First-principles data

1. Si(100)-(2×1), with one F on each dimer atom, etch step (*Ge)(*Si)SiF2 + HF(g) → (*Ge)SiF3 + *SiH (HF breaking the Si-Si back bond; once the site has reacted with 1 F2; Ge in place of one of the site's Si neighbours), 1.18 nm² cell: HSE06-D3(BJ)//r2SCAN+rVV10 (remark: not checked against measurements) adsorption energy E_ads before reaction (negative = exothermic) -0.26 eV, reaction energy ΔEr (product relative to isolated reactants) -1.06 eV
2. (101) surface of α-cristobalite SiO2 with a single-silanol density of 4.9 nm⁻², etch step (*O)SiF3 + H2O(g) → *OH + SiF3(OH)(g) (H2O breaking the last Si-O back bond), 1.63 nm² cell: HSE06-D3(BJ)//r2SCAN+rVV10 (remark: not checked against measurements) adsorption energy E_ads before reaction (negative = exothermic) -0.54 eV, overall reaction energy (isolated reactants to isolated products) 0.40 eV, relative energy of the adsorbed product state (separated reactants = 0) -0.31 eV, energy required to desorb the volatile reaction product 0.71 eV
3. F-terminated α-Al2O3(0001) (15.3 F/nm²), ligand transfer F* + AlCl(CH3)2 → Cl* + AlF(CH3)2, which hands Cl to a top Al atom (originally bonded to 3 O and 3 F), 1.37 nm² cell: r2SCAN+rVV10 (remark: not checked against measurements) E_ads before reaction (negative = bound) -0.40 eV, reaction energy from the separated reactants to the separated products, in the surface's lowest form found 0.93 eV
4. hydroxylated monoclinic HfO2(001) with 7.6×10¹⁴ cm⁻² bridging OH groups, reaction O-H* + Hf(NMe2)4 → O-Hf(NMe2)3* + HNMe2 (first ligand exchange), 1.06 nm² cell: r2SCAN+rVV10 (remark: not checked against measurements) E_ads before reaction (negative = bound) -2.41 eV, reaction energy ΔE, separated reactants → separated products -2.35 eV, best-site reaction energy including product desorption, from separated reactants to separated products (best of the sites found) -2.88 eV, energy change from separated reactants to products still adsorbed on the surface -2.65 eV, energy cost of desorbing the gaseous product from the surface 0.30 eV
5. hydrogen-covered Si0.5Ge0.5 (001) surface with 2×1 periodicity, apart from the reaction site, reaction SiHCl3(g) → SiHCl2* + Cl* (dissociative adsorption) at the two atoms of one dimer (bare Si and bare Si), 2.46 nm² cell: r2SCAN+rVV10 (remark: not checked against measurements; one random arrangement of the alloy) E_ads before reaction (negative = bound) -0.40 eV, ΔE_rxn from the separated reactants to the product -2.43 eV
6. a-Si3N4 with 4.3 NH2/nm² and 4.3 NH/nm², etch step (*N)SiF3 + H2O(g) → *NH + SiF3(OH)(g) (H2O breaking the last Si-N back bond; once the site has reacted with 2 HF; the site also has a dative bond to *NH2), at the Si that starts bonded to F at 1.61, F at 1.61, F at 1.63, N at 1.73 and N at 2.15 Å, whose 1.73 Å bond breaks, 1.16 nm² cell: r2SCAN+rVV10 (remark: not checked against measurements; one patch of a glass that a learned potential made; one site of one small amorphous model; the surface is metastable, as it has a lower form) adsorption energy E_ads before reaction (negative = exothermic) -0.46 eV
7. ZrF4 (β polymorph), (100) surface, ligand transfer F* + HI → I* + HF, which hands I to a top Zr atom (originally bonded to 6 F), 1.54 nm² cell: RPBE//r2SCAN+rVV10 (remark: not checked against measurements) E_ads before reaction (negative = bound) 0.29 eV, overall reaction energy, separated reactants to separated products 0.60 eV, reaction energy with products still adsorbed, relative to the separated reactants 0.60 eV, desorption energy of the gaseous reaction product -0.01 eV
8. Ge(100)(2×1) with two H atoms per dimer (one on each Ge), etch step (*Ge)2(*GeH)GeH + HF(g) → (*Ge)2(*GeH)GeF + H2(g) (HF replacing H), 1.28 nm² cell: RPBE//r2SCAN+rVV10 (remark: not checked against measurements) adsorption energy E_ads before reaction (negative = exothermic) 0.02 eV, overall reaction energy (isolated reactants to isolated products) -0.33 eV, relative energy of the adsorbed product state (separated reactants = 0) -0.30 eV, energy required to desorb the volatile reaction product -0.02 eV
9. hydrogen-covered GaN(0001), reaction GaCH3(g) + H* → GaH(CH3)* (insertion in a surface bond) at a surface Ga atom, H on three top atoms in four, 1.05 nm² cell: ωB97M-V//r2SCAN+rVV10 (remark: not checked against measurements) E_ads before reaction (negative = bound) -2.19 eV
10. bare InP(110), reaction Ga(C2H5)3(g) → Ga(C2H5)2* + C2H5* (dissociative adsorption; Ga(C2H5)2 goes to the P atom and C2H5 to the In atom) at two top atoms that surface each other across a trough (bare In and bare P), 1.47 nm² cell: ωB97M-V//r2SCAN+rVV10 (remark: not checked against measurements) E_ads before reaction (negative = bound) -1.52 eV, ΔE_rxn from the separated reactants to the product -1.42 eV
11. amorphous AlF3, ligand transfer F* + Si(CH3)4 → CH3* + SiF(CH3)3, which hands CH3 to a top Al atom (originally bonded to 5 F), 1.39 nm² cell: r2SCAN+rVV10 (remark: not checked against measurements; one site of one small amorphous model) E_ads before reaction (negative = bound) -0.70 eV, overall reaction energy, separated reactants to separated products 0.25 eV, reaction energy with products still adsorbed, relative to the separated reactants -0.09 eV, desorption energy of the gaseous reaction product 0.34 eV
12. clean TiN(100), reaction MoO2Cl2 → MoO2Cl* + Cl* (dissociative adsorption), 1.16 nm² cell: r2SCAN+rVV10 (remark: not checked against measurements) E_ads before reaction (negative = bound) -4.87 eV, ΔE_rxn from the separated reactants to the product -4.26 eV
13. bare monoclinic WO3(001), etch step NF3(g) → 2 F (each on 1 W) + NF (on 1 O) (NF3 breaking its N-F bond), 1.08 nm² cell: RPBE//r2SCAN+rVV10 (remark: not checked against measurements) E_ads before reaction (negative = bound) 0.33 eV, ΔE from the separated reactants to the product -0.80 eV
14. clean Si(001)-2×1 with a single Sb atom immediately beneath the site, reaction GeH4(g) → GeH3* + H* (dissociative adsorption) at the two atoms of one dimer (bare Si and bare Si), 2.36 nm² cell: rev-vdW-DF2//r2SCAN+rVV10 (remark: not checked against measurements) E_ads before reaction (negative = bound) -0.35 eV, ΔE_rxn from the separated reactants to the product -1.94 eV
15. hydroxylated MgO(111) with 13.1 bridging OH groups nm⁻², reaction OH* + CF3COOH → O2CCF3* + H2O (surface group's replacement), 0.91 nm² cell: RPBE//r2SCAN+rVV10 (remark: not checked against measurements) E_ads before reaction (negative = bound) 0.19 eV, reaction energy ΔE, separated reactants → separated products -0.25 eV, energy change from separated reactants to products still adsorbed on the surface -0.46 eV, energy cost of desorbing the gaseous product from the surface 0.21 eV
16. MgCl2(10-14), ligand transfer Cl* + Hacac → acac* + HCl, which hands acac to a top Mg atom (originally bonded to 5 Cl), 1.56 nm² cell: r2SCAN+rVV10 (remark: not checked against measurements) E_ads before reaction (negative = bound) -1.31 eV, overall reaction energy, separated reactants to separated products -0.13 eV, reaction energy with products still adsorbed, relative to the separated reactants 0.19 eV